Simulation summary

When PbLa3Mo6O24 (space group P1) is calculated with r²SCANh, the calculated energy gap is 2.12 eV.